Ti substituting for W at the (114)[1-10] symmetric tilt grain boundary in C11b WSi2, substituting for W 2.5 Å from the boundary plane, one solute atom per 0.82 nm² / r²SCAN (remark: not checked against measurements) / impurity segregation energy with respect to a substitutional lattice site in bulk WSi2 (negative if bound) -0.14 eV
Co substituting for W at the coincidence interface of tetragonal WSi2(110) with Si-terminated 3C-SiC(111), substituting for W 1.3 Å from the interface plane, one solute atom per 0.71 nm², matched at 4:9 surface cells, rotated by 0.2°, SiC strained by -1.7% and -2.5% / r²SCAN (remark: not checked against measurements; an idealized interface, with no sites tried inside the SiC) / impurity segregation energy with respect to a substitutional lattice site in bulk WSi2 (negative if bound) -1.68 eV